Computed values

We ran PBEsol on a mercury-for-cadmium substitution (site 5 of 5) in Zn<sub>2</sub>Cd<sub>5</sub>S<sub>7</sub> (P1) (1 of 10 replaced) and found that its calculated largest E<sub>g</sub> near the Fermi energy is 1.058 eV and its calculated E<sub>LUMO</sub> − E<sub>HOMO</sub> is 1.058 eV.
We ran PBEsol+DMFT on V3Co4Ga (Fmmm) and found that its maximum dynamically screened moment of a d shell in the paramagnetic state is 0.675 Bohr magnetons, its largest instantaneous d-shell moment m<sub>inst</sub> is 1.938 Bohr magnetons and its quasiparticle mass enhancement 1/Z is 2.040.